Calculated properties

| compound | space group | method | result |
|---|---|---|---|
| In2GaAlO6 | Cm | PBE0@PBE | calculated smallest direct gap 3.908 eV |
| Al2LuO6Y | R32, rhombohedral | PBEsol | mean electron mass 1.29 m_e |